Simulation summary

crystal, space group, system, functional, remark, result, lab value
zinc telluride (ZnTe), "P6422, No. 181", "W dopant on a Zn site, 1 in every 12 substituted", DFT-HSE06, -, calculated widest gap near the Fermi level 0.591 eV; calculated gap between filled and empty levels 0.591 eV; net spin moment of the cell 4 μB; largest spin moment on one atom 2.780 μB, "undoped ZnTe (phase not stated): band gap 2.25 eV (direct, mainly room-temperature values)"
La2NiO6Ti (11-20) surface, "R-3, No. 148", 5.6 Å thick, DFT-r2SCAN, not the ground state, largest spin moment on one atom 1.610 μB, -
lead tetragermanate (PbGe4O9), "C2, No. 5", "neutral antisite Pb on the Ge sublattice (site 2 of 3), 28-atom simulation cell, with respect to the elemental phases", MACE-MPA-0 (machine-learned potential), -, formation energy 3.3 eV, -
C8Si5Ti3, "Pm, No. 6", "Al dopant on a Si site (site 4 of 5), 1 in every 10 substituted", B3LYP, -, calculated widest gap near the Fermi level 1.304 eV; calculated gap between filled and empty levels 0.529 eV; net spin moment of the cell 1 μB; largest spin moment on one atom 0.262 μB, -
famatinite-type Cu3SbSe4, -, -, OFR2, -, density of states within about 0.4 eV of the Fermi level 0.383 states/eV per atom, -
Ti4Nb3N7, C2/m, -, DFT-PBEsol, -, density of states within about 0.4 eV of the Fermi level 0.401 states/eV per atom, -
Ir5V4W, "P4/mmm, No. 123", -, PET-OMat-S (machine-learned potential), -, elastic constant C44 159.1 GPa; Poisson's ratio (Hill average) 0.288; longitudinal speed of sound in a polycrystal 5.303 km/s; transverse speed of sound in a polycrystal 2.896 km/s; elastic Debye temperature 397.3 K, -
AlNOZn, "Pmc21, No. 26", "As dopant on an O site, 1 in every 8 substituted", r²SCAN+rVV10, -, calculated widest gap near the Fermi level 0.813 eV; calculated gap between filled and empty levels 0.327 eV, -